Simulation summary

compound	symmetry	system	method	remark	electronic density of states near the Fermi level (within about 0.4 eV) [states/eV per atom]
HfWO5 (hafnium tungsten oxide)	No. 6	N at the O position (N_O) (site 3 of 5), under +2% of biaxial strain in the (100) plane (on the ordered crystal's own axes), 10% N	DFT (PBE)	doubtful	0.343
LiPdGaCl6	P-31c	Co substituting for Ga, 1 in 4	vdW-DF	-	0.527
ZrHfCN	No. 123	-	DFT (PBE)	-	0.219
AgInTe2 (silver indium telluride)	No. 160	neutral Ag-on-In antisite (Ag_In), 28-atom cell	DFT (PBE)	doubtful	0.260
CaCuP	P63/mmc	Pd substituting for Cu, 1 in 8	r²SCAN+SOC	doubtful: the average over energy may be far from the value at the Fermi level itself, and can even change the other way	0.117
HfSnS2Se2	-	sheet	DFT (PBEsol)	doubtful	0.157
ZrTiN2 (zirconium titanium nitride)	No. 166	-	DFT (PBEsol)	-	0.359
ZrTaNb2N4 (zirconium tantalum niobium nitride)	No. 156	Sb at the Nb position (Sb_Nb) (site 1 of 2), under -2.4% of biaxial strain in the (0001) plane, 1 in 8	LAK	-	0.250